Computed values

Crystal  Symmetry  Case  Functional  Remark  Result
Au4In3Sb  I4/mmm  -  HSE06  doubtful  density of states N(E) averaged over approximately E<sub>F</sub> ± 0.4 eV 0.284 states/eV per atom
IrNi<sub>2</sub>Ge  P4/mmm, tetragonal  -  BEEF-vdW  -  density of states N(E) averaged over approximately E<sub>F</sub> ± 0.4 eV 0.887 states/eV per atom
inverse spinel NiFe2O4  Imma  neutral O vacancy (next to 2 Fe and 2 Ni), 28-atom cell  HSE06  -  calculated occupied-unoccupied gap 0.899 eV; cell spin magnetic moment 46 μ_B; largest local magnetic moment (spin contribution) 4.214 μ_B
Mg<sub>2</sub>Pb<sub>3</sub>S<sub>5</sub>  C2/m, monoclinic  Bi-for-Pb substitution (site 1 of 2), 1 in every 12 substituted  PBEsol+D3(BJ)  doubtful  calculated width of the largest electronic gap close to E<sub>F</sub> 0.370 eV
TiCoSi  P31m, trigonal  W-for-Si substitution (next to 6 Co and 3 Ti), 1 in every 9 substituted  vdW-DF2  -  density of states N(E) averaged over approximately E<sub>F</sub> ± 0.4 eV 0.942 states/eV per atom
Co<sub>3</sub>Al  Fm-3m, cubic  (110) slab, 7.9 Å thick film  PBEsol  -  density of states N(E) averaged over approximately E<sub>F</sub> ± 0.2 eV 1.171 states/eV per atom; electron spin polarization in an energy window around E<sub>F</sub> -60.11 %; largest local magnetic moment (spin contribution) 1.787 μ_B
Al<sub>7</sub>GaN<sub>4</sub>P<sub>4</sub>  P1, triclinic  -  r2SCAN  -  E<sub>f</sub> -0.9 eV/atom
Be<sub>2</sub>SnGeP<sub>4</sub>  I-4, tetragonal  (100) slab, 10.5 Å thick film  vdW-DF2  doubtful: the cells may differ in a second way, such as a distortion that only some of them made, so their differences needn't come from the stated change  electron affinity χ 4.4 eV